First-principles data

Within DFT (r2SCAN), the (100) surface plane of NiRh₂Mg [I4̄m2, tetragonal] (t_film = 7.5 Å) is found to have a surface energy of 1.9 J/m2.
The (010) surface plane of RbSbF₃Br [P1̄, triclinic] (t_film = 20.4 Å) was studied in SOGGA, where its electron affinity equals 2.1 eV.